| crystal | case | theory | O-Al distance at the transition state (a bond that the reaction forms) [Å] | H-N distance at the transition state (a bond that the reaction forms) [Å] | O-H distance at the transition state (a bond that the reaction breaks) [Å] | lower bound on the transition state's imaginary frequency [cm-1] |
|---|---|---|---|---|---|---|
| 2×2 Al adatom structure of clean AlN(000-1) | reaction H2O(g) → OH* + H* (dissociative adsorption; OH goes to the Al adatom and H to the N rest atom) at an adatom and the nearest rest atom (bare Al and bare N), 1.00 nm² surface cell | r²SCAN+rVV10 | 1.96 | 1.71 | 1.09 | 140 |